Formula & Space group & Theory & Remark & Result \\
\hline
RhScAl2S6 & R-3 & WC & - & harmonic mean of the directional hole effective masses 1.431 m_0; E_mix (ref. RhAl3S6 and RhSc3S6, both R-3) 26.49 meV atom⁻¹ \\
CsKHfF6 & P312 & r2SCAN meta-GGA & doubtful & harmonic mean of the directional hole effective masses 3.424 m_0 \\
Cs6OS2 & P-3m1 & DFT (PBEsol) & doubtful & harmonic mean of the directional hole effective masses 1.645 m_0 \\
MgBa3O4 & Pm-3m & r2SCAN meta-GGA & - & harmonic mean of the directional hole effective masses 0.871 m_0 \\